DFT results

## In3NP2 (Pm)
DFT (r2SCAN) results
average nearest-neighbor distance for indium atoms: 2.258 Å

## GaIn3N2As2 (Pm)
DFT (PBE) results
average nearest-neighbor distance for indium atoms: 2.225 Å
average nearest-neighbor distance for gallium atoms: 2.008 Å

## GaIn2Te2S2 (Pm)
DFT (PBE) results
average nearest-neighbor distance for indium atoms: 2.682 Å